Simulation summary

FeCoSi (Pnma) by PBEsol+DMFT => max. long-lived d moment (PM state) 0.788 μB, highest instantaneous on-site magnetic moment of the d electrons 1.855 μB, m*/m_band 1.808